Computed values

crystal & symmetry & case & functional & remark & electron band mass [mₑ] \\
\hline
NaAg3HfS4 & Ima2 & - & PBEsol & - & 0.40 \\
Cu3TaS3Te & R3m & -2% strain applied along the [1-100] axis & r2SCAN & - & 1.10 \\
In4GaScN6 & Pmm2 & - & rSCAN & - & 0.15 \\
BaNiO2 & Cmcm & (100) plane strained biaxially by +2.4%, remaining dimensions unchanged & PBEsol & doubtful & 1.36 \\
Sr3In3Ge2NbO14 & P321 & - & PBEsol & - & 0.45 \\
Zn3Ga2Se6 & R3 & (10-10) plane strained biaxially by +2%, remaining dimensions unchanged & r2SCAN & - & 0.17 \\
Rb2ZnSnTe4 & I-42m & -1.5% uniaxial strain along [001] & PBEsol & - & 0.28 \\
Pb2SnSTe2 & I4/mmm & - & r2SCAN & - & 0.21 \\
ordered PbS0.25Te0.75 & R-3m & ε_biax = -3% in the (0001) plane & r2SCAN & doubtful: the gap is so narrow that the bands may be inverted & 0.16 \\
CaPb3Ge2O8 & C2 & +0.5% strain applied along the [010] axis & HSE06 & doubtful & 1.21 \\
CO2-III & Cmce & -1.2% uniaxial strain along [100] & rev-vdW-DF2 & - & 0.73 \\
Li2PbF6 & P321 & - & LDA & - & 0.88 \\
LiYbTe2 & Imma & - & TASK & - & 0.34 \\
ordered Cs2SeTe0.5S1.5 & Cc & P1 atomic arrangement with 62% mixed pairs & AM05 & - & 0.64 \\
AlBNP & C2/m & pressurized to 15 GPa & mBJ & - & 0.57 \\
Fr3YLu2S6 & C2/m & pressurized to 4 GPa & HSE06 & doubtful & 0.40 \\